DFT results

r²SCAN gives an O atom (bonded to 1 In and 2 Zn; 3.17 Å from the defect) at interstitial H (charge +1; as a hydroxyl; nearest metals Zn at 2.4 Å, In at 2.6 Å, Zn at 2.6 Å, Zn at 2.8 Å and In at 2.9 Å) in low-density non-crystalline InGaZnO$_{4}$ (mass density 5.24 g/cm³) (remark: not checked against measurements; a learned potential made the glass; without the cell's charged background, about 0.2 eV higher per unit of positive charge; with the core hole its sign may differ) an initial-state O 1s binding-energy shift (relative to its element's mean in the defect-free film) of -0.49 eV and an initial-state O 1s binding-energy shift (relative to the same atom without the defect) of 0.10 eV.
DD-r2SCAN predicts that B substituting for Si next to a H interstitial defect in α-quartz SiO$_{2}$ (overall spin moment 1 μB when the defect charge is -1, 0 μB when it is -2) (remark: one charge is never the lowest (negative U); it has rearranged away from the named sites; the pair isn't bound at some charges; such values missed their lab check) has a vertical emission energy if radiative (electron capture at charge -1) of 0.26 eV, a vertical photoionization energy (electron release from charge -2) of 6.10 eV, a vertical emission energy if radiative (hole capture at charge -2) of 4.48 eV and a vertical photoionization energy (hole release from charge -1) of 10.32 eV.